Computed values

| compound | symmetry | theory | theoretical E_g [eV] |
|---|---|---|---|
| monoclinic CrSbF10 | #14 | HSE06 | 3.13 |
| rhombohedral Cs4NpPu3Se8 | #166 | HSE06 | 1.83 |
| C16H14S2 | P-1 | r2SCAN+rVV10 | 3.25 |
| trigonal Fr3H2Br | #164 | r2SCAN+rVV10 | 2.62 |